Computed values

tetragonal P42/nmc HfO2 co-doped with Al on 6.25% of cation sites and H on 3.12% of anion sites, no applied stress, one SQS realization with cell contents Hf30Al2O62H2 by HSE06 (remark: not checked against measurements; the tetragonal cell is distorted, and is tetragonal only on average) -> calculated energy band gap (counting any defect levels) 6.14 eV